Q: What does r²SCAN+rVV10 give for a (010) slab of KPtGa₄Ge₂ (Pmm2, no. 25)?
A: The surface energy γ is 0.85 J m-2.

Q: What does DFT-r2SCAN give for the (111) surface of BaZnIn6 (P4/mmm)?
A: The surface energy γ is 0.51 J m-2.